Crystal & Space group & Case & Functional & Remark & Result \\
\hline
Mo3TaC4 & Pm-3m & - & DFT-PBEsol & - & lowest zone-center optical phonon frequency (negative if imaginary) -67.17 cm⁻¹ \\
TiPtS4 & P2/m & - & GW (G₀W₀@PBEsol) & - & calculated minimum direct energy gap 1.349 eV \\
SnAl & P-6m2 & -4.5% [0001] uniaxial strain, lateral dimensions fixed & DFT-r2SCAN & doubtful & elastic strain energy 23.52 meV/atom \\
Ce3ZrO8 & C2/m & +1.5% biaxial strain in the (100) plane & DFT-PBEsol & - & elastic strain energy 4.369 meV/atom; average in-plane stress (σ_xx + σ_yy)/2 (tensile > 0) 3.645 GPa \\
Al3CuCoRu & Amm2 & under uniaxial strain of -1.2% in the [100] direction & DFT-PBE & - & magnetic moment per atom 0.06 μB/atom \\
ordered In0.6Ga0.4N & Cm & - & PET-OMat-S (machine-learned potential) & - & shear modulus (VRH average) 71.18 GPa; Young's modulus E in the Hill approximation 181.4 GPa; Voigt-Reuss-Hill Poisson ratio ν_VRH 0.274; empirically estimated Vickers hardness 10.75 GPa; polycrystalline longitudinal sound velocity 5.952 km/s; transverse elastic wave velocity in the polycrystal 3.320 km/s \\
ordered AlTe0.25Se0.25S0.5 & P3m1 & biaxial ε_∥ = +0.5%, (0001) plane & PBE+D3(BJ) & - & lowest zone-center optical phonon frequency (negative if imaginary) 25.13 cm⁻¹ \\
ordered Hf0.75Ti0.25O2 & I-42m & under uniaxial strain of +2.4% in the [110] direction & DFT-PBE & - & atomic volume 11.1 Å3/atom \\